{"compound": "BaCd2", "space_group": "Imma", "method": "rev-vdW-DF2", "enthalpy of formation [eV per atom]": -0.38}
{"compound": "K3BaMgPt", "space_group": "P4/nmm", "method": "DFT (r2SCAN)", "enthalpy of formation [eV per atom]": -0.35}
{"compound": "monoclinic aluminium niobate", "method": "r²SCAN+rVV10", "enthalpy of formation [eV per atom]": -3.13}
{"compound": "LuInO3", "space_group": "R-3", "method": "r²SCAN+rVV10", "enthalpy of formation [eV per atom]": -2.87}
{"compound": "tetragonal CsAuCl3 perovskite", "method": "rev-vdW-DF2", "enthalpy of formation [eV per atom]": -1.21}
{"compound": "BiScO3", "space_group": "R3c", "method": "DFT (r2SCAN)", "enthalpy of formation [eV per atom]": -2.54}
{"compound": "Li5BaCd", "space_group": "P4/mmm", "method": "r²SCAN+rVV10", "enthalpy of formation [eV per atom]": -0.04}
{"compound": "beta-Ga2Se3", "space_group": "Cc", "method": "r²SCAN+rVV10", "enthalpy of formation [eV per atom]": -0.69, "experiment": "Ga2Se3 (phase not stated): formation enthalpy -406 kJ/mol, or -0.8416 eV/atom"}
{"compound": "CaTe (calcium telluride)", "space_group": "P63/mmc", "system": "no spin", "method": "r²SCAN+rVV10", "enthalpy of formation [eV per atom]": -1.75, "experiment": "CaTe (Fm-3m): formation enthalpy -63 kcal/mol"}
{"compound": "BaSbO3", "space_group": "Fm-3m", "method": "r²SCAN+rVV10", "enthalpy of formation [eV per atom]": -2.28}
{"compound": "CaIrGeSi2", "space_group": "I4mm", "method": "DFT (r2SCAN)", "enthalpy of formation [eV per atom]": -0.63}
{"compound": "KBa2NH2", "space_group": "R-3m", "method": "r²SCAN+rVV10", "enthalpy of formation [eV per atom]": -0.59}
{"compound": "L12 Cu3Au", "space_group": "Pm-3m", "method": "DFT (r2SCAN)", "enthalpy of formation [eV per atom]": -0.04, "experiment": "formation enthalpy -26.8 kJ/mol (L12)"}
{"compound": "ZnGaBiTe", "space_group": "R3m", "method": "r²SCAN+rVV10", "enthalpy of formation [eV per atom]": -0.23}
{"compound": "Sc2NbAlC", "space_group": "P4/mmm", "method": "r²SCAN+rVV10", "enthalpy of formation [eV per atom]": -0.54}
{"compound": "ErScO3", "space_group": "R3c", "system": "no spin", "method": "DFT (r2SCAN)", "enthalpy of formation [eV per atom]": -3.88}
{"compound": "Hg3MoO2F4", "space_group": "C2", "system": "no spin", "method": "r²SCAN+rVV10", "enthalpy of formation [eV per atom]": -1.79}
{"compound": "Cu2Te (cuprous telluride)", "space_group": "P6/mmm", "method": "DFT (r2SCAN)", "enthalpy of formation [eV per atom]": 0.08, "experiment": "Cu2Te (phase not stated): formation enthalpy -10 kcal/mol (298 K)"}
{"compound": "Pt5TlP", "space_group": "P4/mmm", "method": "DFT (r2SCAN)", "enthalpy of formation [eV per atom]": -0.29}
{"compound": "LiBi3O4Br2", "space_group": "Amm2", "method": "DFT (r2SCAN)", "enthalpy of formation [eV per atom]": -1.44}
{"compound": "LaPdCd", "space_group": "P-62m", "method": "DFT (r2SCAN)", "enthalpy of formation [eV per atom]": -0.73}
{"compound": "Na6HgCd", "space_group": "Fm-3m", "method": "DFT (r2SCAN)", "enthalpy of formation [eV per atom]": -0.07}
{"compound": "TlBiS2", "space_group": "R-3m", "method": "r²SCAN+rVV10", "enthalpy of formation [eV per atom]": -0.50}
{"compound": "HfAu3", "space_group": "Pmmn", "method": "DFT (r2SCAN)", "enthalpy of formation [eV per atom]": -0.51}